Computed values

Sr2OI2 (Ibam, orthorhombic) / DFT (r2SCAN) / formation energy -2.40 eV atom⁻¹
ZrAl3-type Pd3Mg / DFT (r2SCAN) / net magnetic moment μ 0.00 μB/atom
Ba2B10O17 (P-1, triclinic) / hybrid DFT (HSE06) / calculated band-gap energy 7.63 eV
Zr6C5 (C2/m) / DFT (r2SCAN) / mass per unit volume 6.39 g/cm³ / decomposition energy ΔEd (compound minus competing phases) -15 meV per atom / E_coh 7.54 eV atom⁻¹ / DOS(EF) 0.23 per eV per atom
ordered Hf0.5Ti0.5C (R-3m, rhombohedral) / DFT (r2SCAN) / volume 11.3 Å^3/atom
scheelite-type ZnCaF4 / DFT (r2SCAN) / shear modulus of elasticity 18 GPa / Young's modulus of elasticity 51 GPa
Rh3LaSi2 (Imma, orthorhombic) / DFT (r2SCAN) / net magnetic moment μ 0.00 μB/atom
In4Se3S2 (P21/m, monoclinic) / r2SCAN+rVV10 / volume 26.5 Å^3/atom
IrFe3Hf2 (P63/mmc, hexagonal) / DFT (r2SCAN) / mean E_vac for a set of vacancies 2.74 eV
Sc6GeS4(130) slab (Cmcm, orthorhombic) / DFT (r2SCAN) (remark: on (130), with the saddle 0.15 eV below the gas) / energy barrier for dissociating gaseous H2 on the surface (r²SCAN) 0 eV
Ba2GeN (Pnma) / r2SCAN+rVV10 / mass per unit volume 5.45 g/cm³ / decomposition energy ΔEd (compound minus competing phases) 25 meV per atom / E_coh 4.06 eV atom⁻¹ / DOS(EF) 0.73 per eV per atom
K2Nb3Se6 (R32) / DFT (r2SCAN) / net magnetic moment μ 0.00 μB/atom